Calculated properties

Crystal; System; Method; Remark; Adsorption energy for molecular (undissociated) adsorption, negative if favourable [eV]
TiN (100), bare; "trimethylindium adsorbed on a full inhibitor layer of butanethiol (bound by BuSH → C4H9S* + ½ H2; 5.6 per nm²), less one molecule per cell,, 1.78 nm² cell"; r2SCAN+rVV10; "not checked against measurements; its electronic state is in doubt; the reference layer relaxed to a lower form"; -0.45